Computed values

At the r2SCAN+rVV10 level, amorphous Si28.1Zr7.7Ca2.7O35.6N25.8 (remark: a learned potential made the glass) shows an ε∞ of 3.54 and a static dielectric constant of 10.1.

At the r2SCAN+rVV10 level, amorphous Nb-Ge-O (cation ratio Nb:Ge = 73:27) (remark: a learned potential made the glass) shows an ε∞ of 3.86 and a static dielectric constant of 17.9.

According to r2SCAN+rVV10, amorphous Ta-Al-Zr-Ba-O (cation ratio Ta:Al:Zr:Ba = 59:18:18:5) (remark: a learned potential made the glass) has an ε∞ of 4.01 and a static dielectric constant of 17.8.

At the r2SCAN+rVV10 level, amorphous Si51Al39Zr10 oxynitride with 39% N (remark: a learned potential made the glass) shows an ε∞ of 3.43 and a static dielectric constant of 8.96.

At the r2SCAN+rVV10 level, amorphous Hf36.5Si1.9O30.8N30.8 (remark: a learned potential made the glass) shows an ε∞ of 6.07 and a static dielectric constant of 25.8.

According to r2SCAN+rVV10, amorphous SiN0.724 (mass density 2.467 g cm⁻³) (remark: a learned potential made the glass) has an ε∞ of 7.79 and a static dielectric constant of 11.5.

At the r2SCAN+rVV10 level, amorphous Zr-La-Ta-O (cation ratio Zr:La:Ta = 67:25:8) (remark: a learned potential made the glass) shows an ε∞ of 4.57 and a static dielectric constant of 25.2.

According to r2SCAN+rVV10, amorphous Si32.4Ca5.3O46.7N15.6 (remark: a learned potential made the glass) has an ε∞ of 2.67 and a static dielectric constant of 6.26.

According to r2SCAN+rVV10, amorphous Hf39Al36Ti25 oxide (remark: a learned potential made the glass) has an ε∞ of 4.22 and a static dielectric constant of 18.2.

According to r2SCAN+rVV10, amorphous Al52B25Si23 oxide (remark: a learned potential made the glass) has an ε∞ of 2.44 and a static dielectric constant of 5.76.

At the r2SCAN+rVV10 level, amorphous Sn-Mg-Ge-O (cation ratio Sn:Mg:Ge = 60:24:16) (remark: a learned potential made the glass) shows an ε∞ of 3.84 and a static dielectric constant of 13.1.

At the r2SCAN+rVV10 level, amorphous Ge40As25S35 (remark: a learned potential made the glass) shows an ε∞ of 10.8 and a static dielectric constant of 16.7.